Crystal  Symmetry  Method  Colour CIELAB (L*)  Colour CIELAB (a*)  Colour CIELAB (b*)  Colour CIELAB (C*)
Mg5Sn2  Ibam  r2SCAN meta-GGA  87  -1  -1  1
cubic GaPtRuFe  F-43m, no. 216  r2SCAN meta-GGA  78  3  -4  5